Task: estimate the r2SCAN+D4 result for the P_O defect in Ca3SiO in #74 (1 in 6).
Answer: energy of substitution 6.3 eV

Q: What does DFT-r2SCAN give for the Zn_Al defect (site 3 of 4) in Al2GaN2As in #156 (1 in 16) (remark: doubtful)?
A: The energy of substitution is 0.8 eV.

Task: estimate the PET-OMAD-S (machine-learned potential) result for Bi substituting for Cd (site 1 of 2) in CdHg2Te3 in Pm (1 in 4).
Answer: energy of substitution 1.1 eV

Q: What does TM give for Bi substituting for Pb in Sr2CaPbSe4 in P2/m (1 in 4) (remark: doubtful: it includes the strain energy of another functional's geometry)?
A: The energy of substitution is 1.7 eV.

Task: estimate the MACE-MPA-0+D3(BJ) (machine-learned potential) result for the Au_Cd defect in CdCuAgSiS4 in #82 (1 in 4).
Answer: energy of substitution 1.5 eV

Task: estimate the DFT-PBEsol result for the Ba_Sr defect in cubic TiSrO3 in #221 (1 in 8).
Answer: energy of substitution 0.2 eV

Task: estimate the DFT-HSE06 result for the Se_Te defect (site 1 of 2) in Ca5SrTe6 in #12 (1 in 18).
Answer: energy of substitution -0.5 eV

Q: What does PET-OMat-S (machine-learned potential) give for the Se_Bi defect in BiNa2Cs in #164 (1 in 8)?
A: The energy of substitution is -1.7 eV.